r2SCAN+SOC run on Ag3SbS2Se2 (C2), Br substituting for S, 1 in 8 (remark: doubtful: it includes the strain energy of another functional's geometry) finished: substitution energy = -0.29 eV